Calculated properties

At the r²SCAN+D3(BJ) level, Cl_{S} in ZrSSe (space group No. 186) (1/8 substitution) (remark: doubtful: the moment doesn't fit the electron count, so bands are partly filled on this k-mesh) shows a net spin moment of the cell of 0.761 μB and a largest spin moment on one atom of 0.123 μB.

According to DFT-HSE06, Ti substituting for Hf in HfNbZn2 (space group P4/mmm) (1 in 8) has a density of states within about 0.4 eV of the Fermi level of 0.435 states/eV per atom.

At the r²SCAN+D3(BJ) level, an isolated sheet of ZrSe5 (space group No. 63) (number of layers: 1) shows a mean distance to the nearest neighbour of 2.546 Å, a height between the outermost atoms of 5.289 Å, a lattice constant a of 3.712 Å and a lattice constant b of 12.35 Å.

At the DFT-PBEsol level, Sr4Zn2N2AsP (space group Pm) shows a hole mass (harmonic mean over directions) of 0.224 m_e, a shear modulus (Hill average) of 35.13 GPa, a Young's modulus (Hill average) of 87.66 GPa, a highest zone-centre vibration of the computed cell of 595.1 cm⁻¹, an energy of mixing from Sr2ZnNAs and Sr2ZnNP in the P21/m structure of 1.790 meV/atom and a Poisson's ratio (Hill average) of 0.248.